At the MVS level, Sr2Pd4InAs3 [C222] shows a density of states within about 0.4 eV of the Fermi level of 0.518 states/eV per atom.

According to WC, an indium-for-magnesium substitution (next to 8 Mg and 4 Sc) in Sc4Mg5 [I4/mmm] (In doping level: 20%) has a density of states within about 0.4 eV of the Fermi level of 0.930 states/eV per atom.

At the DFT-LDA level, a neutral missing copper atom (6-fold site) in Cu7CaO12 [Im-3] (40 atoms per supercell) shows a density of states within about 0.4 eV of the Fermi level of 0.693 states/eV per atom.

According to HSE06 hybrid DFT, a copper-for-silver substitution in AgPt2Sc [I4/mmm] (1 out of 8) has a density of states within about 0.4 eV of the Fermi level of 0.271 states/eV per atom.

According to HISS, AlPd3La2Si4 [P-4m2] has a density of states within about 0.4 eV of the Fermi level of 0.263 states/eV per atom.

At the HISS level, a zirconium-for-iron substitution in awaruite (FeNi3) (1 out of 8) shows a density of states within about 0.4 eV of the Fermi level of 0.150 states/eV per atom, a spin polarisation near the Fermi level of 12.97 %, a net spin moment of the cell of 36.84 μB and a largest spin moment on one atom of 3.672 μB.

According to SCAN+rVV10, Hf2Ge [I4/mcm] has a density of states within about 0.4 eV of the Fermi level of 0.407 states/eV per atom.

According to DFT (PBEsol), MoWTaN3 [P3] has a density of states within about 0.4 eV of the Fermi level of 0.575 states/eV per atom.

According to HSE12, a neutral missing ruthenium atom (next to 4 Co, 4 Ru and 4 Ta) in Co3Ru3Ta2 [P4mm] (32 atoms per supercell) has a density of states within about 0.4 eV of the Fermi level of 0.508 states/eV per atom.

At the SCAN level, a bromine-for-selenium substitution (next to 3 Ta) in a sheet of TaVCSe2 (Br doping level: 25%) shows a density of states within about 0.4 eV of the Fermi level of 0.359 states/eV per atom.

At the DFT (PBEsol) level, a copper-for-cobalt substitution in Co4RuNb [F-43m] (1 out of 16) shows a density of states within about 0.4 eV of the Fermi level of 1.319 states/eV per atom, a spin polarisation near the Fermi level of -36.44 %, a net spin moment of the cell of 21.56 μB and a largest spin moment on one atom of 1.385 μB.

At the HSE06 hybrid DFT level, Zn substituting for Cu in SrAuCuSi2 [I-4m2] (1 in 5) shows a density of states within about 0.4 eV of the Fermi level of 0.248 states/eV per atom.

At the r2SCAN meta-GGA level, In4GaTe3Se2 [Cm] shows a density of states within about 0.4 eV of the Fermi level of 0.402 states/eV per atom.

At the BEEF-vdW level, an indium-for-aluminum substitution (site 3 of 5) in Al3Ti [I4/mmm] (In doping level: 4.17%) shows a density of states within about 0.4 eV of the Fermi level of 0.401 states/eV per atom.

According to HSE06 hybrid DFT, Ge2SSe [P3m1] has a density of states within about 0.4 eV of the Fermi level of 0.024 states/eV per atom.

According to MS-B86bl, a substitutional cadmium dopant in Co [Fm-3m] (1 out of 27) has a density of states within about 0.4 eV of the Fermi level of 0.716 states/eV per atom, a spin polarisation near the Fermi level of -54.76 %, a net spin moment of the cell of 45.76 μB and a largest spin moment on one atom of 1.826 μB.

According to r2SCAN+D3(BJ), a neutral missing gallium atom (next to 7 Rh and 1 Ru) in Ga3Rh2Ru [P-3m1] (36 atoms per supercell) (remark: doubtful) has a density of states within about 0.4 eV of the Fermi level of 0.320 states/eV per atom.

At the DFT (PBEsol) level, Ir12VHf3 [P4/mmm] shows a density of states within about 0.4 eV of the Fermi level of 0.640 states/eV per atom.

According to r2SCAN meta-GGA, neutral lithium at an interstitial site in PbPtAsO6 [P312] (27 atoms per supercell) has a density of states within about 0.4 eV of the Fermi level of 0.248 states/eV per atom.

According to r2SCAN meta-GGA, neutral antisite silver on the platinum sublattice (site 4 of 4) in AgPt9Y2 [P4/mmm] (24 atoms per supercell) has a density of states within about 0.4 eV of the Fermi level of 0.688 states/eV per atom.

According to HSE12s, an indium-for-tin substitution in SnHgCu2Se2Te2 [C2] (In doping level: 25%) has a density of states within about 0.4 eV of the Fermi level of 0.250 states/eV per atom.

At the HSE06 hybrid DFT level, Ga2CuPd3 [P4/mmm] shows a density of states within about 0.4 eV of the Fermi level of 0.277 states/eV per atom.

At the HSE06 hybrid DFT level, Co substituting for Pt in Pt4Cu3Al [C2/m] (1 in 16) (remark: doubtful: the cell isn't fully relaxed) shows a density of states within about 0.4 eV of the Fermi level of 0.264 states/eV per atom, a spin polarisation near the Fermi level of -5.08 %, a net spin moment of the cell of 2.837 μB and a largest spin moment on one atom of 2.522 μB.

At the DFT (PBEsol) level, a gallium-for-aluminum substitution (next to 4 Al, 2 Nb, 4 Ni and 4 Ru) in Al2NiRu2Nb [Amm2] (Ga doping level: 12.5%) shows a density of states within about 0.4 eV of the Fermi level of 0.554 states/eV per atom.

At the vdW-DF2 level, HfTiPd2Ge4 [P4mm] shows a density of states within about 0.4 eV of the Fermi level of 0.585 states/eV per atom.

At the HSE06 hybrid DFT level, a boron-for-nitrogen substitution (3-fold site) in h-W2N3 (1 out of 24) shows a density of states within about 0.4 eV of the Fermi level of 0.145 states/eV per atom.

According to r2SCAN meta-GGA, a neutral Cr-on-Ti antisite in Cu2Ti3CrS8 [R-3m] (28-atom cell) (remark: not the ground state) has a density of states within about 0.4 eV of the Fermi level of 0.281 states/eV per atom and a largest spin moment on one atom of 2.839 μB.

At the DFT-LDA level, Zr2Se3Te [Cc] shows a density of states within about 0.4 eV of the Fermi level of 0.198 states/eV per atom.

According to TM, Ti5HfC3N3 [P4mm] has a density of states within about 0.4 eV of the Fermi level of 0.321 states/eV per atom.

According to r2SCAN meta-GGA, a lanthanum-for-yttrium substitution in InZn2Y2 [P4/mbm] (1 out of 12) has a density of states within about 0.4 eV of the Fermi level of 0.686 states/eV per atom.

At the DFT (PBEsol) level, neutral antisite yttrium on the aluminum sublattice (next to 5 Al, 2 Y and 3 Zn) in Al7Zn4Y3 [P-1] (28 atoms per supercell) shows a density of states within about 0.4 eV of the Fermi level of 0.403 states/eV per atom.

According to r2SCAN+rVV10, PdCuAl2 [P4/mmm] has a density of states within about 0.4 eV of the Fermi level of 0.195 states/eV per atom.